Mo2AlGe3 (space group P3212), (11-20) surface
functional: r2SCAN
work function: 4.3 eV

Ag2BeSiTe4 (space group I-4)
functional: DD-r2SCANH with spin-orbit coupling
excess of the least direct gap over the band gap by DD-r2SCANH: 0.15 eV